DFT results

[LDA] perovskite (BaTiO₃)_8 cell with La occupying 2 of the Ba positions and 1 more left vacant, minimum-energy arrangement among those tried, cell and ions relaxed to zero stress, Cm, pseudocubic directions a ≤ b ≤ c, single-domain state, fixed cell, 0 K (remark: the same calculation in r2SCAN+rVV10 missed its lab check; a very soft mode makes the permittivity uncertain along one axis; functionals disagree over twofold along one direction; functionals disagree on how polar it is; the cell is polar, so this may be a frozen ferroelectric's response): mean static permittivity = 1000, static permittivity along a = 510, static permittivity along b = 1240, static permittivity along c = 1240
[HSE] cation–anion codoped Pca2₁ HfO₂ (Nb on 6.25% of cation sites, N on 3.12% of anion sites), stress-free, Hf₃₀Nb₂O₆₂N₂ SQS supercell, one configuration: mean static permittivity (at fixed strain) = 22.3, static permittivity along the long axis a (at fixed strain) = 18.9, static permittivity along b (at fixed strain) = 24.1, static permittivity along the polar axis c (at fixed strain) = 23.8